First-principles data

Calculations on Hf2 N1 Zn1 (11-20) (R-3m) (6.4 Å slab) with HSE06 hybrid DFT (remark: doubtful: it includes the strain energy of another functional's geometry) yield a surface energy of 2.12 J/m².

Calculations on Al3 As1 Sb2 (100) (I-4m2) (4.3 Å slab) with TASK yield an electron affinity of 3.15 eV.